We ran RPBE on Li1 O8 Ti4 Tl1 [F4̄3m, cubic] and found that its mean density of states in a window of roughly ±0.4 eV centred on E_F is 0.388 states/eV per atom, its degree of spin polarisation around E_F is 21.10 % and its maximum atom-resolved spin moment is 0.212 μB. When Nb5 O12 [C2, monoclinic] is calculated with DFT (PBEsol), the mean density of states in a window of roughly ±0.4 eV centred on E_F is 0.263 states/eV per atom. When Cr1 N2 Nb1 [P4/mmm, tetragonal] (antiferromagnetic order between adjacent (001) planes) is calculated with DFT (PBEsol), the mean density of states in a window of roughly ±0.4 eV centred on E_F is 0.531 states/eV per atom, the maximum atom-resolved spin moment is 2.246 μB and the total energy with respect to the ferromagnetically initialized calculation is 81.91 meV per Cr atom. When Mo1 Si8 Ti1 Zr2 [Amm2, orthorhombic] is calculated with r2SCAN meta-GGA, the mean density of states in a window of roughly ±0.4 eV centred on E_F is 0.415 states/eV per atom. When Pb3 Si3 V10 [P6̄2m, hexagonal] is calculated with WC, the mean density of states in a window of roughly ±0.4 eV centred on E_F is 0.880 states/eV per atom. We ran DFT-LDA on Hf1 Nb2 O9 Pb3 [Cmmm, orthorhombic] (-1% (100) biaxial strain) and found that its mean density of states in a window of roughly ±0.4 eV centred on E_F is 0.288 states/eV per atom, its strain energy per atom is 2.134 meV/atom and its average of the two in-plane principal stresses (tension taken as positive) is -2.372 GPa. We ran DFT (PBE) on C2 Mn5 [C2/c, monoclinic] (-1.5% (001) biaxial strain) and found that its mean density of states in a window of roughly ±0.4 eV centred on E_F is 1.154 states/eV per atom. We ran RPBE on O6 Rb1 W2 [Fd3̄m, cubic] (remark: doubtful: the average over energy may be far from the value at the Fermi level itself, and can even change the other way) and found that its mean density of states in a window of roughly ±0.4 eV centred on E_F is 0.504 states/eV per atom. We ran DFT (PBE) on C5 Si7 [P3m1, trigonal] and found that its mean density of states in a window of roughly ±0.4 eV centred on E_F is 0.178 states/eV per atom. When Hf2 Si10 W3 [C2/m, monoclinic] (keeping the W₃Mo₂Si₁₀ lattice) is calculated with DFT (PBEsol), the mean density of states in a window of roughly ±0.4 eV centred on E_F is 0.258 states/eV per atom. When Se2 Ta3 Te6 W1 [P3m1, trigonal] is calculated with LDA (VWN) (remark: doubtful), the mean density of states in a window of roughly ±0.4 eV centred on E_F is 0.631 states/eV per atom. When Mo1 Nb2 S8 W1 [P6̄m2, hexagonal] is calculated with rev-vdW-DF2 (remark: doubtful), the mean density of states in a window of roughly ±0.4 eV centred on E_F is 0.361 states/eV per atom. When Al2 Hf1 N7 Ti4 [R3m, rhombohedral] is calculated with DFT (PBEsol), the mean density of states in a window of roughly ±0.4 eV centred on E_F is 0.303 states/eV per atom. When Co1 Ni3 Si6 Ti2 [Amm2, orthorhombic] is calculated with r2SCAN meta-GGA, the mean density of states in a window of roughly ±0.4 eV centred on E_F is 0.287 states/eV per atom. We ran r2SCAN meta-GGA on Sb2 Te1 [Cmce, orthorhombic] (at p = 6 GPa) and found that its mean density of states in a window of roughly ±0.4 eV centred on E_F is 0.398 states/eV per atom. We ran DFT (PBE) on Co3 Ni1 Si8 [R3̄m, rhombohedral] (-1% strain applied along the [112̄0] axis) and found that its mean density of states in a window of roughly ±0.4 eV centred on E_F is 0.276 states/eV per atom, its strain energy per atom is 0.787 meV/atom and its uniaxial tensile stress (negative in compression) is -1.868 GPa.